Formula & Case & Method & Remark & Surface-normal component of the infrared intensity per cell [km/mol] \\
\hline
diamond C(111):H surface (one H per top-layer C) & band of the C-H stretch of CH bonded to three C (the higher in wavenumber of 2 such; 3 modes per cell) at the reacting site after the step C-H* + Hf(NMe2)4 → C-Hf(NMe2)3* + HNMe2, in-plane cell area of 0.9 nm² & rev-vdW-DF2 & not checked against measurements; the product may have lower forms & 9.8 \\